crystal  symmetry  theory  result  measured
Nb₅Tl₂Te₂  I4/mmm  GGA-PBEsol  density 9.47 g/cm³; states at Fermi level 0.94 per eV per atom  -
Ge2NbN4  P63/mmc  r²SCAN  density 5.91 g/cm³; energy above competing phases 48 meV/atom; cohesive energy 5.23 eV/atom; states at Fermi level 0.20 per eV per atom  -
ordered In₀.₂₅Ga₁.₇₅O₃  P1̄  HSE  density 6.02 g/cm³; energy above competing phases 7 meV/atom  -
Cu2ZnMo2O8  P21/c  r²SCAN  density 4.79 g/cm³; cohesive energy 4.95 eV/atom  -
ζ-Nb₂O₅  -  r²SCAN  density 5.22 g/cm³; energy above competing phases -75 meV/atom; cohesive energy 6.76 eV/atom  density = 5.29 g/cm³ (B, X-ray); Nb2O5 (phase not stated): cohesive energy = 6.79 eV per atom
Cu₄Al₃  Cmcm  r²SCAN  density 6.28 g/cm³; energy above competing phases 8 meV/atom; cohesive energy 4.00 eV/atom; states at Fermi level 0.21 per eV per atom  Cu4Al3 (ζ): density = 5.6 g/cm³
NiHf₂S₄  P1̄  r²SCAN  density 6.83 g/cm³; energy above competing phases 8 meV/atom; cohesive energy 5.71 eV/atom  -
Na₂As₇Te₁₂  C2/m  r²SCAN  density 5.79 g/cm³; energy above competing phases 83 meV/atom; cohesive energy 2.45 eV/atom; states at Fermi level 0.30 per eV per atom  -
Mg16Ge16Sb31N  P2  HSEsol  density 4.67 g/cm³; energy above competing phases 122 meV/atom  -
Li₂TlZn₄AlS₈  P4̄2m  r²SCAN+rVV10  density 3.91 g/cm³; energy above competing phases 9 meV/atom; cohesive energy 3.58 eV/atom  -
Sc₃TiC₂  R3̄m  r²SCAN  density 3.47 g/cm³; energy above competing phases 48 meV/atom; cohesive energy 5.92 eV/atom; states at Fermi level 0.38 per eV per atom  -
SrSc₇In₇TiF₄₈  P1  r²SCAN0  density 3.55 g/cm³; energy above competing phases 25 meV/atom  -
tetragonal Nb₅Ge₃  -  r²SCAN  density 8.43 g/cm³; energy above competing phases -38 meV/atom; cohesive energy 6.03 eV/atom; states at Fermi level 0.41 per eV per atom  density = 8.55 g/cm³ (W5Si3 type, X-ray density)
KAc₂Te₃  P6₃/mmc  r²SCAN+rVV10  density 6.13 g/cm³; energy above competing phases 17 meV/atom; cohesive energy 4.43 eV/atom; states at Fermi level 0.29 per eV per atom  -
Ti₂TaC₂Sb₂  R3̄m  r²SCAN  density 7.62 g/cm³; energy above competing phases 4 meV/atom; cohesive energy 6.07 eV/atom; states at Fermi level 0.49 per eV per atom  -
Zr₂Ti₆N₇  Fm3̄m  r²SCAN  density 5.72 g/cm³; energy above competing phases 79 meV/atom; cohesive energy 6.67 eV/atom; states at Fermi level 0.58 per eV per atom  -
Nb₃Sb₄Te₃  Im3̄m  r²SCAN+rVV10  density 7.97 g/cm³; energy above competing phases 71 meV/atom; cohesive energy 4.25 eV/atom; states at Fermi level 0.67 per eV per atom  -
RbTlIn6Ga4O16  P2/m  r²SCAN  density 7.11 g/cm³; energy above competing phases 54 meV/atom; cohesive energy 4.47 eV/atom  -
BiIn15Se8S16  Cm  HSEsol  density 4.17 g/cm³  -
Mo₂Sb₂O₁₁  R32  r²SCAN+rVV10  density 4.73 g/cm³; energy above competing phases 28 meV/atom; cohesive energy 5.05 eV/atom  -
BeGa₂Se₄  I4̄2m  r²SCAN+rVV10  density 4.96 g/cm³; energy above competing phases -12 meV/atom; cohesive energy 3.73 eV/atom  -
BaSrCuSF3  P4/nmm  r²SCAN  density 5.04 g/cm³; energy above competing phases -1 meV/atom; cohesive energy 5.02 eV/atom  -
AlCr₃O₆  R3  r²SCAN  density 4.95 g/cm³; cohesive energy 5.75 eV/atom  -
Na₂HgGeO₄  C2/c  r²SCAN  density 5.45 g/cm³; energy above competing phases 95 meV/atom; cohesive energy 3.70 eV/atom  -